DFT results

Q: What does HSE give for a (100)-oriented tetragonal Co$_3$Ta surface (I4/mmm) (slab thickness = 3.6 Å) (remark: doubtful: it includes the strain energy of another functional's geometry)?
A: The surface energy γ is 1.52 J/m2.